DFT results

Formula & Space group & Case & Method & N(E) within ~0.4 eV of E_F [states/eV per atom] \\
\hline
ZrCu9In2 & R-3m, No. 166 & neutral Cu vacancy (site 2 of 3), periodic cell with 36 atoms & WC & 0.472 \\